Calculated properties

r2SCAN gives Ta3Nb5Au2 (Amm2) (at 4 GPa) an a-axis length of 3.443 Å, a length of lattice vector b of 4.399 Å, a c lattice constant of 23.03 Å, a theoretical density of 13.34 g/cm3, an avg. NN distance rNN of 2.793 Å and a shortest Nb–X distance (X in the first shell) of 2.793 Å.

r2SCAN+rVV10 gives monoclinic PdTeO3 (P21/m) an a-axis length of 3.885 Å, a length of lattice vector b of 6.245 Å, a c lattice constant of 6.397 Å, a theoretical density of 6.191 g/cm3, an avg. NN distance rNN of 1.929 Å and a lattice angle β of the conventional cell of 102.9 degrees.